DFT results

MgSnP2 (space group I-42d), (110) surface; r²SCAN (remark: about 0.4 eV less on a face of like energy); ionisation potential from a semi-local functional: 5.61 eV; electron affinity χ from a semilocal functional: 3.82 eV
LaCO (space group C2/m), (11-1) slab; r2SCAN+rVV10; ionisation potential from a semi-local functional: 5.74 eV; electron affinity χ from a semilocal functional: 2.46 eV
Mg3SeS2 (space group Cc), (010) slab, atoms: as cut; r²SCAN; ionisation potential from a semi-local functional: 5.61 eV; electron affinity χ from a semilocal functional: 1.86 eV
Ca3BiN (space group P63/mmc), (10-10) slab; r2SCAN+rVV10 (remark: about 1.6 eV less on a face of like energy); ionisation potential from a semi-local functional: 3.56 eV; electron affinity χ from a semilocal functional: 2.40 eV